Within DFT (r2SCAN), the (110) surface plane of cubic sodium bismuthide (film 8.1 angstroms in thickness) is found to have an E_vac − E_F of 3.64 eV.

Within DFT-PBE, VMnB (No. 69) is found to have an electronic DOS in a window of about ±0.4 eV centered on the Fermi energy of 0.901 states/eV per atom, a spin polarisation near the Fermi level of 1.66 % and a largest local magnetic moment (spin contribution) of 0.307 μ_B.

Within r2SCAN+rVV10, the (110) surface plane of ordered K₀.₅Rb₀.₅Au (No. 225) (film 11.6 angstroms in thickness) is found to have a CBM depth below vacuum of 2.61 eV.

KInTe₂ (No. 140) was studied in DFT-PBEsol, where its calculated largest energy gap near the Fermi level equals 0.967 eV and its calculated energy gap between occupied and unoccupied states equals 0.967 eV.